First-principles data

Compound, Space group, System, Method, Result
GaAl2As3, I-4m2, +1% uniaxial strain along [001], optPBE-vdW, energy difference ΔE with respect to the unstrained lattice 0.516 meV per atom; uniaxial stress (tension positive) 0.734 GPa
In2C3N6, #12, +1.5% [100] uniaxial strain, r²SCAN+D4, energy difference ΔE with respect to the unstrained lattice 0.503 meV per atom; uniaxial stress (tension positive) 0.947 GPa
In3AlN2PAs, #1, "ε = -3% along [001], all other strain components zero", r²SCAN, energy difference ΔE with respect to the unstrained lattice 9.595 meV per atom; uniaxial stress (tension positive) -5.471 GPa
Sn2CaK2S4, #12, biaxially strained by +2.4% in the (100) plane, r²SCAN, energy difference ΔE with respect to the unstrained lattice 3.255 meV per atom; average of the two in-plane principal stresses (tension taken as positive) 0.689 GPa
SnSe2O6, #14, biaxially strained by -1.2% in the (100) plane, SevenNet-l3i5 (machine-learned potential), energy difference ΔE with respect to the unstrained lattice 0.616 meV per atom; average of the two in-plane principal stresses (tension taken as positive) -0.512 GPa
delafossite silver aluminate, #166, biaxially strained by +1.6% in the (0001) plane, rVV10, energy difference ΔE with respect to the unstrained lattice 5.761 meV per atom; average of the two in-plane principal stresses (tension taken as positive) 5.177 GPa
AlBiO3, C2/m, +2% biaxial strain in the (001) plane, DFT-LDA, energy difference ΔE with respect to the unstrained lattice 4.902 meV per atom; average of the two in-plane principal stresses (tension taken as positive) 3.342 GPa
Al2In3As5, #160, +3% [0001] uniaxial strain, r²SCAN, energy difference ΔE with respect to the unstrained lattice 8.045 meV per atom; uniaxial stress (tension positive) 3.288 GPa
B2NP, #31, +5.4% shear deformation between [100] and [010], GFN1-xTB (tight binding), energy difference ΔE with respect to the unstrained lattice 15.07 meV per atom; shear stress 10.12 GPa
GaInSb2, #115, +5.4% shear deformation between [110] and [001], GGA-PBEsol, energy difference ΔE with respect to the unstrained lattice 8.533 meV per atom; shear stress 1.643 GPa
antimony pentoxide (Sb2O5), #43, biaxially strained by +1% in the (001) plane, GGA-PBEsol, energy difference ΔE with respect to the unstrained lattice 0.786 meV per atom
C, Fd-3m, "+2.4% uniaxial strain along [111], other dimensions held", SCC-DFTB (tight binding), energy difference ΔE with respect to the unstrained lattice 13.06 meV per atom; uniaxial stress (tension positive) 29.77 GPa